First-principles data

At the r²SCAN+rVV10 level, IrS4 in P21/c, monoclinic shows an rms atomic displacement of iridium per Cartesian direction at 298 K of 0.084 Å and an rms atomic displacement of sulfur per Cartesian direction at 298 K of 0.095 Å. At the r2SCAN meta-GGA level, Ca12Be17O29 in F-43m, cubic (remark: without LO-TO splitting) shows a highest phonon wavenumber at q = 0 (without LO–TO splitting) of 1050 1/cm. According to r²SCAN+rVV10, Pd2SnO6 in C2/m, monoclinic has an upper limit of the phonon spectrum of 634 1/cm, a highest Γ-point LO phonon wavenumber of 634 1/cm, an average phonon wavenumber of 408 1/cm, a Debye characteristic temperature from the first moment of the phonon spectrum of 783 K, a width of the largest phonon bandgap of 69 1/cm and a zero-point energy correction of 75.9 meV per atom. At the r²SCAN+rVV10 level, Y2Te3 in Fddd, orthorhombic shows a formation energy per atom of -1.69 eV atom⁻¹. At the r2SCAN meta-GGA level, AgGaO2 in I-42d, tetragonal shows a static dielectric constant ε_0 of 11.9. At the HSE06 + SOC level, holes in Bi2O3 in P-421c shows a thermopower S with 1e+18 carriers/cm³ at room temperature of 702 μV/K, a thermopower S with 1e+19 carriers/cm³ at room temperature of 504 μV/K, a thermopower S with 1e+20 carriers/cm³ at room temperature of 311 μV/K and a thermopower S with 1e+21 carriers/cm³ at room temperature of 154 μV/K. At the r²SCAN + SOC level, WTe2 in Pmn21 (remark: The undoped crystal's own electrons and holes change the coefficient by 10 μV/K or more up to 10²⁰ per cm³ at 300 K, up to 10²¹ at 600 K and up to 10²¹ at 900 K, and the second set's often at heavier doping and lower temperature too. Those values, of which some even have their sign reversed, hang on the overlap, and on giving electrons and holes the same relaxation time. r2SCAN can close a real gap. HSE06 gives these bands no gap) shows an intrinsic Seebeck coefficient at room temperature with DOS scattering of -65 μV/K, an intrinsic Seebeck coefficient at 600 K with DOS scattering of -75 μV/K and an intrinsic Seebeck coefficient at 900 K with DOS scattering of -60 μV/K. According to HSE06 + SOC, holes in the valence band of La2OS2 in P21/c, monoclinic has a thermopower S with 1e+18 carriers/cm³ at room temperature of 583 μV/K, a thermopower S with 1e+19 carriers/cm³ at room temperature of 386 μV/K, a thermopower S with 1e+20 carriers/cm³ at room temperature of 195 μV/K and a thermopower S with 1e+21 carriers/cm³ at room temperature of 37 μV/K. At the r2SCAN meta-GGA level, chalcopyrite-type AgFeS2 (at T = 300 K) shows a frequency below which phonons contribute 50% of κ_L in 100 nm grains of 33 1/cm and a frequency below which phonons contribute 90% of κ_L in 100 nm grains of 120 1/cm. At the r2SCAN meta-GGA level, YCuS2 in P3m1, trigonal shows an rms atomic displacement of yttrium per Cartesian direction at 298 K of 0.084 Å, an rms atomic displacement of copper per Cartesian direction at 298 K of 0.120 Å and an rms atomic displacement of sulfur per Cartesian direction at 298 K of 0.085 Å. According to r2SCAN meta-GGA, CaMgSn in P-62m, hexagonal (at T = 600 K) has a median mean free path of heat carriers of 22 nm, a thermal-conductivity-weighted median phonon group velocity of 2.7 km s⁻¹ and a median τ of heat-carrying phonons of 6.7 ps. According to r2SCAN meta-GGA, YN in P63/mmc, hexagonal (at T = 300 K) has a lattice contribution to the thermal conductivity parallel to a of 34 W/mK, a lattice thermal conductivity along the b axis of 34 W/mK and a κ_lat (c axis) of 69 W/mK.